Computed values

According to HSE06, the (100) facet of Ca₄SiN₄ (No. 14) (terminated by Ca over N, from the bulk band edges) has an E_vac − E_CBM of 0.63 eV. At the r²SCAN+rVV10 level, the (111) facet of vacancy-ordered double perovskite ZrRb₂Cl₆ (No. 225) (terminated by RbCl₃ over Zr, from the bulk band edges) shows an E_vac − E_CBM of 3.20 eV.